Computed values

At the HSE level, CsKNa2Te2 (P4mm) shows a minimum optical phonon frequency ω_min at the Γ point (imaginary modes negative) of 50.50 cm-1.
At the SevenNet-l3i5 (machine-learned potential) level, GaCoBa₂ (No. 160) shows a volume of 36.1 A^3/atom.
At the r²SCAN-L level, PbCuRh₂ (No. 225) shows a volume of 15.7 A^3/atom.
According to HSE12s, SrCa3Ge4 (Cm) (+2% uniaxial strain along [100], other dimensions held) has a computed bandgap energy of 0.00 eV.
At the PET-OMAD-S (machine-learned potential) level, ZnAg₂GeSe₄ (No. 82) shows a volume of 24.2 A^3/atom.
According to r²SCAN, WMoSr₂O₆ (No. 2) has a N(E) within ~0.4 eV of E_F of 0.358 states/eV per atom and a highest zone-center phonon frequency of the computed cell of 716.9 cm-1.
According to rVV10, Sn₂ZrSe₆ (No. 12) has a formation enthalpy of -0.60 eV per atom.
According to HSE, NiCu₃La₆ (No. 38) (uniaxially strained by +1% along [010], zero transverse strain) (remark: doubtful) has a N(E) within ~0.2 eV of E_F of 0.803 states/eV per atom.
According to LDA, HgPbS₂ (No. 12) (remark: doubtful: the cell is unstable against strain in DFT) has a bulk modulus B_0 of 58 GPa.
According to SG4, MoCo₂Nb₂Ta (No. 65) has an elastic-constant Debye temperature T_D of 345.5 K.
At the DD-r²SCANH level, MgZn4Te2Se3 (Cm) shows a computed E_g (direct) of 2.658 eV.
According to vdW-DF3-opt2, Zn₃BeS₄ (No. 156) has an electron effective mass of 0.20 m_0.